Simulation summary

With r2SCAN+rVV10, we obtain for the reaction S-H* + Ti(NMe2)4 → S-Ti(NMe2)3* + HNMe2 (first ligand exchange) on Ge(100)-(2×1), with one SH and one H on each dimer, and every SH on the same side of the row (1.28 nm² cell) a new Ti-S bond length in the product of 2.40 Å.